{"compound": "Li₂PdF₃Br", "space_group": "Amm2", "method": "PBEsol", "density [g/cm³]": 4.361, "mean nearest-neighbour distance [Å]": 2.018, "unit-cell parameter a [Å]": 2.842, "unit-cell edge length b [Å]": 8.873, "c [Å]": 7.766, "mean distance d_avg of the 6 nearest atoms from the Li site [Å]": 2.287}
{"compound": "Ca₂NI", "space_group": "P6₃/mmc", "method": "B3LYP", "computed bandgap [eV]": 3.90}
{"compound": "Sr2Ni3P4", "space_group": "P-4m2", "system": "on the lattice of Ca2Ni3P4", "method": "r²SCAN", "mean nearest-neighbour distance [Å]": 2.395, "mean distance d_avg of the 15 nearest atoms from the Sr site [Å]": 3.019}
{"compound": "Mg8SeSTe6", "space_group": "Pm", "system": "+1% uniaxial strain along [010]", "method": "HSE06", "remark": "without LO-TO splitting", "ω_max(Γ) [cm^-1]": 311}